Crystal & Case & Theory & Remark & Base-10 logarithm of the reaction probability per incident gas molecule at 300 °C, if not blocked by the layer \\
\hline
reaction Ru(cymene)(chd)* → Ru(cyclo[CH2CHCHCHCHCH])(cymene)* + H* on Ru(10-15) precovered with 0.6 cymene per nm² & 1.69 nm² cell, chd: 1,3-cyclohexadiene, cymene: p-cymene & harmonic transition-state theory on rev-vdW-DF2 & this method missed its lab check on clean surfaces' barriers; the barrier may be far too high, as the path may not begin at the reactant's lowest pose; the layer rearranges into a higher form than its reference, and a lower one may exist; the search may have missed a lower arrangement of the layer; may be too fast, as any rise to the separated fragments isn't counted & 0.0 \\
(CH3)2NNH2* → CH3N(CH2)NH2* + H* on Mo(110) already carrying 10.7 × 10¹⁴ CO/cm² & 1.12 nm² surface supercell & harmonic transition-state theory on rev-vdW-DF2 & this method missed its lab check on clean surfaces' barriers; the barrier may be too high, as the path starts above the reactants' lowest state; any barrier to entering the layer is left out; may be too fast, as any rise to the separated fragments isn't counted; further bonds break past the saddle & -4.5 \\